Calculated properties

ZrCoGa5 (P4/mmm)
functional: r2SCAN
volume per atom: 15.9 Å³ per atom